DFT results

With DFT-PBEsol, we obtain for a neutral Ga-on-As antisite defect in Ga4NP2As (space group P3m1) (32-atom cell, from the pure elements) a ΔE_f of 1.20 eV.

With DFT-PBEsol, we obtain for As replacing Se (site 3 of 3) in La2Cs2SSe3 (space group P3m1) (1 in 12) a total magnetization of the cell of 1 μB and a largest atomic spin magnetic moment of 0.496 μB.

Calculations on Zn6SiGe2O12 (space group P1) with DFT-PBEsol yield a cell volume per atom of 13.0 A^3/atom.

Calculations on AlIn3As4 (space group Cm) with DFT-PBEsol yield a computed HOMO-LUMO gap of 0.000 eV.

With DFT (LDA), we obtain for As replacing Ge (site 4 of 5) in SnGe5 (space group P63mc) (1 in 40) (remark: doubtful) a total magnetization of the cell of 0.314 μB and a largest atomic spin magnetic moment of 0.032 μB.

Calculations on In2SeS4 (space group C2/m) with SevenNet-l3i5+D3(BJ) (machine-learned potential) yield a cell volume per atom of 24.5 A^3/atom.

Calculations on the (001) surface of HgSe (space group Pmmn) (19.2 Å film) with DFT-r2SCAN yield a WF of 4.78 eV.

Calculations on Si replacing Sb (site 3 of 3) in AlGa4As2Sb3 (space group Cm) (1 in 9) with DFT-r2SCAN yield a ΔE_sub of 0.94 eV.